DFT-PBE run on CdHg2S3 in P3m1, (11-20) surface, 4.2 Å film finished: average distance from each atom to its closest neighbor = 2.490 Å, film thickness (nucleus to nucleus) = 2.482 Å, separation of the closest pair of atoms = 2.486 Å
DFT-PBE run on CoWP in Pnma, (010) surface, 5.6 Å film finished: average distance from each atom to its closest neighbor = 2.279 Å, film thickness (nucleus to nucleus) = 4.197 Å, separation of the closest pair of atoms = 2.194 Å